crystal, symmetry, case, theory, shortest Cl–Cl distance [Å], d_min(Cl–Ni) [Å], d_min(Cl–Al) [Å], shortest Ni–Ni distance [Å], d_min(Ni–Al) [Å], shortest Al–Al distance [Å]
cubic nickel monoaluminide (NiAl), Pm-3m, "randomly distributed substitutional Cl on Ni sites, 2.8 per 100 lattice sites, or 6% of the Ni sites", DFT-PBEsol, 2.72, 2.37, 2.34, 2.72, 2.34, 2.72